crystal	space group	system	method	remark	isotropic part of the ¹¹⁵In hyperfine interaction [MHz]	anisotropic ¹¹⁵In hyperfine interaction constant b (A∥ = a + 2b) [MHz]
bixbyite In$_2$O$_3$	Ia-3	magnesium dopant on an indium site neighboring a molybdenum dopant on an indium site (Mg$_{\mathrm{In}}$–Mo$_{\mathrm{In}}$), charge +1, spin 1/2, on the In site with 6 O at a mean 2.18 Å and the In site with 6 O at a mean 2.19 Å, about C1 symmetry, nucleus: In with 6 O at 2.11 to 2.43 Å, 3.41 Å from the atom with the most spin	DD-PBE0 on HSE06 geometries	the isotropic part lacks core polarization	36.6	0.58
zinc-blende InP	F-43m	Se on P's site next to a vacancy of P, charge +1, spin 1/2, about C1 symmetry, nucleus: In with 2 P at 2.62 to 2.70 Å, 1 Se at 3.10 Å and 2 In at 3.14 to 3.29 Å, 3.14 Å from the atom with the most spin	hybrid DFT (HSE06)	this charge is never the stable one; the isotropic part lacks core polarization	-469	59.5